## an O vacancy near the interface of Al2O3 on GaN(0001), 2.7 Å into the amorphous Al2O3 from interface 1, the Ga face, (0001), of GaN against Al2O3, at a site bonded to 3 Al
DFT-HSE06 results
remark: one site in one model; a metastable level; a nearby site is lower; a lower state of another sort isn't counted; the carrier is trapped on other atoms nearby; not converged with the cell's size; this method missed its lab check
trap energy ET − EV for the +1/0 transition, with respect to the GaN valence band: 2.88 eV
(+1/0) charge transition level below the CBM of GaN: 0.33 eV
ε(+1/0) − E_VBM, a-Al2O3: 3.58 eV
E_CBM(a-Al2O3) − ε(+1/0): 1.85 eV

## interstitial H near the interface of SiO2 on the polar faces of GaN, 0.1 Å into the amorphous SiO2 from interface 2, the N face, (000-1), of GaN against SiO2, bonded to 1 N at charge +1, bonded to 1 Si at charge -1
DFT-HSE06 results
remark: one site in one model; a metastable level; the H stays a proton, with its electrons on the stack's own atoms; this method missed its lab check
trap energy ET − EV for the 0/-1 transition, with respect to the GaN valence band: 2.75 eV
(0/-1) charge transition level below the CBM of GaN: 0.46 eV
ε(0/-1) − E_VBM, a-SiO2: 3.80 eV
E_CBM(a-SiO2) − ε(0/-1): 3.67 eV

## interstitial H near Si3N4-covered polar faces of GaN, 5.4 Å into the GaN from interface 2, the N face, (000-1), of GaN against Si3N4, bonded to 1 Ga + 1 N at charge +1, bonded to 3 Ga at charge -1
TASK results
remark: one site in one model; the same calculation in HSE06 missed its lab check
trap energy ET − EV for the +1/-1 transition, with respect to the GaN valence band: 2.33 eV

## an N vacancy near the interface of pseudomorphic Al0.25Ga0.75N on GaN(0001), 6.2 Å into the GaN from interface 2, the N face, (000-1), of GaN against Al0.25Ga0.75N, at a site bonded to 4 Ga
DFT-r2SCAN results
remark: one site in one model; one charge is only metastable; the same calculation in HSE06 missed its lab check
trap energy ET − EV for the +3/+2 transition, with respect to the GaN valence band: -0.09 eV
trap energy ET − EV for the +3/+1 transition, with respect to the GaN valence band: -0.10 eV
trap energy ET − EV for the +2/+1 transition, with respect to the GaN valence band: -0.12 eV
trap energy ET − EV for the +1/0 transition, with respect to the GaN valence band: 2.44 eV
trap energy ET − EV for the 0/-1 transition, with respect to the GaN valence band: 2.59 eV